α-aluminum(III) oxide (space group R-3c, no. 167), gallium substituting for aluminum neighboring carbon substituting for aluminum, charge +3, spin 1, about C1 symmetry; DD-PBE0 on HSE06 geometries; total spin population on the Al atoms -0.04 electrons; total spin population on the C atoms 0.00 electrons; total spin population on the Ga atoms 0.00 electrons; total spin population on the O atoms 2.04 electrons
wurtzite aluminium nitride (space group P63mc, no. 186), strontium substituting for aluminum, charge +1, spin 1, about Cs symmetry; PBEsol on HSE06 geometries; total spin population on the Al atoms 0.03 electrons; total spin population on the N atoms 1.86 electrons; total spin population on the Sr atoms 0.11 electrons